According to MACE-MPA-0 (machine-learned potential), Ir2FeTa (I-4m2) (remark: not the ground state) has a formation energy of -0.38 eV per atom.

According to PBEsol, ZnHfO3 (R3c) (on the lattice of ZnTiO3) has a static dielectric constant of 16.7.

According to LDA, Pt2Cu2AsPS4 (Cm) has a density of states within about 0.2 eV of the Fermi level of 0.071 states/eV per atom.

According to PBEsol, V3Ti (Cmcm) (remark: without LO-TO splitting) has a highest zone-center phonon of 268 cm⁻¹.

According to r2SCAN+SOC, ScNaSTe (Cc) has a hole mass (harmonic mean over directions) of 0.766 m_e.

According to TPSS, PbSnBeMgP2As2 (P1) has an energy of mixing from MgBeSn2P2As2 and MgBePb2P2As2 in the P1 structure of -5.587 meV/atom.

According to PBEsol, NaCsSeF6 (P312) (+2% (0001) biaxial strain, out-of-plane dimension fixed) (remark: without LO-TO splitting) has a highest zone-center phonon of 513 cm⁻¹.

According to r2SCAN-L, CuInTe2 (R3m) has a calculated band gap of 0.00 eV. Experiment gives CuInTe2 (chalcopyrite, I-42d) a band gap of 0.95 eV (298 K).